Simulation summary

formula & system & theory & remark & thermochemical threshold energy at 0 K [eV] \\
\hline
gas-phase dissociative ionization e⁻ + InMe(NiPr2) → In(NiPr2)⁺ + CH3 + 2 e⁻ & - & ωB97M-V//ωB97X-D3(BJ) & not checked against measurements & 7.43 \\
polar dissociation of an isolated Nb(O)H₃ molecule by electron impact to isomerized Nb(O)H₂⁺ and H⁻ & - & PBE0-D3(BJ)//ωB97X-D3(BJ) & not checked against measurements; a ground state's spin is unsure & 10.07 \\
the gas-phase dissociative ionization e⁻ + TeMe(NCO) → Te(NCO) + CH3⁺ + 2 e⁻ & - & B2GP-PLYP-D3(BJ)//ωB97X-D3(BJ) & not checked against measurements & 11.95 \\
the gas-phase dissociative electron attachment e⁻ + n-C3F7 → C2F5⁻ + CF2 & parent molecule: heptafluoropropyl radical & ωB97M-V//ωB97X-D3(BJ) & not checked against measurements & 0.28 \\
gas-phase dissociative electron attachment e⁻ + i-C3F7I → CF3CICF3 + F⁻ & parent molecule: heptafluoro-2-iodopropane & ωB97M-V//ωB97X-D3(BJ) & not checked against measurements & 1.12 \\
the gas-phase dissociative electron attachment e⁻ + Ge(vinyl)3 → Ge(vinyl)2 + C2H3⁻ & - & PBE0-D3(BJ)//ωB97X-D3(BJ) & not checked against measurements & 1.84 \\
electron-induced loss of a singly charged hydrogen cation from gas-phase ZrH₃(SH) leaving neutral ZrH₂(SH) and 2 free electrons & - & r2SCAN-D4//ωB97X-D3(BJ) & not checked against measurements & 16.56 \\
formation of the PI₂⁺/I⁻ ion pair in electron collisions with free PI₃ molecules & - & r2SCAN-D4//ωB97X-D3(BJ) & not checked against measurements & 6.92 \\
RuF₂⁻ formation through loss of neutral OH in DEA to gaseous RuF₂(OH) & - & PBE0-D3(BJ)//ωB97X-D3(BJ) & not checked against measurements & 0.60 \\
the gas-phase dissociative ionization e⁻ + HfF(NH2) → HfF + NH2⁺ + 2 e⁻ & - & ωB97M-V//ωB97X-D3(BJ) & not checked against measurements; the spin-orbit correction may lower a closed shell slightly too much & 15.49 \\
gas-phase dissociative electron attachment e⁻ + Rh(Me-amd)(cod) → Rh(cod)⁻ + Me-amd & Me-amd: N,N'-dimethylacetamidinato, cod: 1,5-cyclooctadiene & PBE0-D3(BJ)//ωB97X-D3(BJ) & not checked against measurements; a ground state's spin is unsure & 3.75 \\
H⁻ production by DEA to gas-phase ZrHCl with ZrCl as the neutral fragment & - & ωB97M-V//ωB97X-D3(BJ) & not checked against measurements; a ground state's spin is unsure & 2.37 \\
gas-phase dissociative ionization e⁻ + Cu(PMe3) → Cu + PMe3⁺ + 2 e⁻ & - & PBE0-D3(BJ)//ωB97X-D3(BJ) & not checked against measurements & 8.45 \\
formation of the PBr⁺/F⁻ ion pair in electron collisions with free PFBr molecules & - & CCSD(T)//ωB97X-D3(BJ) & not checked against measurements & 10.34 \\
gas-phase dissociative electron attachment e⁻ + SnMe(OMe) → SnMe⁻ + OCH3 & - & CCSD(T)//ωB97X-D3(BJ) & not checked against measurements & 2.53 \\
gas-phase ion-pair formation e⁻ + Rh(EtCp)(C2H4) → Rh(EtCp)⁻ + C2H4⁺ + e⁻ & - & ωB97M-V//ωB97X-D3(BJ) & not checked against measurements & 11.48 \\
(CF₃)₂COH⁺ + H + 2e⁻ channel in electron ionization of gaseous (CF₃)₂CHOH & parent molecule: hexafluoroisopropanol & B2GP-PLYP-D3(BJ)//ωB97X-D3(BJ) & this method's mean absolute error is over its lab check's limit & 12.74 \\
dissociative electron ionisation of isolated CH₂FCH₂ to CH₂FCH⁺ + H + 2e⁻ (cation rearranged) & parent molecule: 2-fluoroethyl radical & PBE0-D3(BJ)//ωB97X-D3(BJ) & not checked against measurements & 11.51 \\
the gas-phase dissociative electron attachment e⁻ + ZnMe(OtBu) → Zn(OtBu)⁻ + CH3 & - & ωB97M-V//ωB97X-D3(BJ) & not checked against measurements & 1.55 \\
the gas-phase dissociative electron attachment e⁻ + GeCl3(NCO) → GeCl2(NCO) + Cl⁻ & - & PBE0-D3(BJ)//ωB97X-D3(BJ) & not checked against measurements & 0.26 \\
the gas-phase dissociative electron attachment e⁻ + AlHF2 → AlF2⁻ + H & - & B2GP-PLYP-D3(BJ)//ωB97X-D3(BJ) & not checked against measurements & 1.68 \\
gas-phase dissociative ionization e⁻ + Si(vinyl)F → Si(vinyl) + F⁺ + 2 e⁻ & - & B2GP-PLYP-D3(BJ)//ωB97X-D3(BJ) & not checked against measurements & 23.64 \\
the gas-phase ion-pair formation e⁻ + IrCl3(NH2) → IrCl2(NH2)⁺ + Cl⁻ + e⁻ & - & ωB97M-V//ωB97X-D3(BJ) & not checked against measurements & 7.42 \\
the gas-phase dissociative electron attachment e⁻ + AuCl(NH3) → Au(NH3) + Cl⁻ & - & B2GP-PLYP-D3(BJ)//ωB97X-D3(BJ) & not checked against measurements & 0.84 \\